Calculated properties

We ran PBEsol on scheelite strontium tungsten oxide(0 0 1) surface (I4_1/a, tetragonal) (11.8-Å-thick slab) and found that its ionization potential is 7.22 eV.